| formula | space group | case | theory | remark | result |
|---|---|---|---|---|---|
| HfZrC | P3m1 | neutral Zr vacancy, 27-atom cell, from the pure elements | mBEEF | doubtful: it includes the strain energy of another functional's geometry | formation energy 4.5 eV |
| ScNbSi | P4/nmm, #129 | (1 0 0) surface, d_slab = 3.8 Å | DFT-r2SCAN | - | density of states within about 0.2 eV of the Fermi level 1.026 states/eV per atom |
| Ag5Sn | Cmmm, #65 | (0 1 0) surface, d_slab = 18.1 Å | r²SCAN+D3(BJ) | - | work function 4.2 eV |
| LaRhSn | P-62m, #189 | - | DFT-r2SCAN | - | volume 23 Å³ per atom |
| NbAu2Ag | P4/mmm, #123 | (1 1 0) surface, d_slab = 6.1 Å | rMS-RPBEl | - | density of states within about 0.2 eV of the Fermi level 0.637 states/eV per atom |
| CoC6N6H8O2 | C2/m, #12 | neutral vacancy on the hydrogen sublattice (site 2 of 3), 46 atoms/cell | r²SCAN+rVV10 | - | mean outward shift of the defect site's first shell of neighbours 0.133 Å; largest shift of a host atom 0.188 Å |
| Ba2MgAu6Si | R-3m, #166 | (10-10) surface, d_slab = 7.8 Å | DFT-r2SCAN | - | density of states within about 0.2 eV of the Fermi level 0.354 states/eV per atom |
| PtSnNb2S8 | Pm, #6 | two-dimensional (2D) nanosheet, thickness 1 layer | DFT-r2SCAN | - | density of states within about 0.2 eV of the Fermi level 0.332 states/eV per atom |
| ScZrZn3 | - | (010) thin film, thickness ≈ 13 Å, indices referred to the ordered cell, Er substituted for the outermost Sc | DFT-PBEsol | - | theoretical band gap 0.0 eV |
| gamma′-Pt3Al | - | substitutional gallium impurity at the platinum site, site fraction 1/24 | DFT-r2SCAN | - | substitution energy -1.0 eV |
| Ni3Si4 | R-3m | Al substituting for Si (6-fold site), 1 in 16 | DFT-HSE06 | - | substitution energy -0.3 eV |
| Ag3PdAu2Sn8 | Pm, #6 | - | DFT-PBEsol | - | volume 23 Å³ per atom |
| BaPt4Pd8 | C2/m, #12 | neutral platinum on the palladium site (14-fold site), 26 atoms/cell | r²SCAN+SOC | - | density of states within about 0.4 eV of the Fermi level 1.095 states/eV per atom |
| Co4IrPtPd2Si4 | I-42m, #121 | - | DFT-HSE06 | doubtful: it includes the strain energy of another functional's geometry | energy of mixing from Co2PtPdSi2 and Co2IrPdSi2 in the P-4m2 structure -2.650 meV/atom |
| Cs2NaMnH6 | P-3m1, #164 | (11-20) surface, d_slab = 12.4 Å | DFT-HSE06 | - | surface energy 0.2 J/m² |
| Rb5H3Cl2 | C2/m, #12 | (0 1 0) surface, d_slab = 4.3 Å | r²SCAN+D4 | doubtful: the cells may differ in a second way, such as a distortion that only some of them made, so their differences needn't come from the stated change | electron affinity 0.5 eV |
| AsS2 | - | two-dimensional (2D) nanosheet | HISS | - | electron affinity 3.4 eV |
| HfLi3AuHg | P3m1, #156 | - | DFT-PBEsol | - | density of states within about 0.4 eV of the Fermi level 0.536 states/eV per atom; highest zone-centre vibration of the computed cell 366.5 cm⁻¹ |
| LaPd4Ge2 | P42/mnm, #136 | (0 0 1) surface, d_slab = 7.9 Å | DFT-HSE06 | doubtful: it includes the strain energy of another functional's geometry | surface energy 1.4 J/m² |
| V3WRu2 | Cmmm, #65 | (0 1 0) surface, d_slab = 12.7 Å | DFT-HSE06 | doubtful: it includes the strain energy of another functional's geometry | surface energy 3.2 J/m² |
| TaH2 | - | (111) film, about 10 Å thick | DFT-PBEsol | - | lattice constant a 3.176 Å; height between the outermost atoms 9.348 Å |
| WTi2O6 | - | (10-10) film, about 13 Å thick (on the ordered crystal's own axes), with Nb for the outermost Ti | DFT-PBEsol | - | work function 3.4 eV |
| SrRh6GeAs3 | P-6m2, #187 | neutral vacancy on the rhodium sublattice (11-fold site), 33-atom supercell, referenced to the pure elements | BEEF-vdW | doubtful: it includes the strain energy of another functional's geometry | formation energy 1.2 eV |
| HgZn3Te4 | Pmn21, #31 | substitutional sulfur impurity at the tellurium site (site 1 of 3), site fraction 1/16 | DFT-r2SCAN | - | lattice constant a 8.713 Å; lattice constant b 7.532 Å; lattice constant c 7.186 Å; mean distance from the doped site to its 4 nearest neighbours 2.461 Å; change in volume per atom -2.145 % |